DFT results

LAK gives PrFe2GaPb (I4mm) (remark: not the ground state; 4f moments left out) a density of states within about 0.2 eV of the Fermi level of 0.551 states/eV per atom, a spin polarisation near the Fermi level of -9.42 % and a largest spin moment on one atom of 2.824 μB.
PBE predicts that Ru2SrBaO6 (Amm2) has a density of states within about 0.2 eV of the Fermi level of 0.605 states/eV per atom, a spin polarisation near the Fermi level of -8.60 % and a largest spin moment on one atom of 0.258 μB.
PBE predicts that body-centered cubic wolfram (+1% biaxial strain parallel to (001)) has a density of states within about 0.2 eV of the Fermi level of 0.443 states/eV per atom, a mean Fermi velocity of 7.926 10⁵ m/s and a mean in-plane stress, positive in tension of 5.265 GPa.
optB86b-vdW predicts that PtWS4 (P2/m) (at 0.5 GPa) has a density of states within about 0.2 eV of the Fermi level of 0.459 states/eV per atom.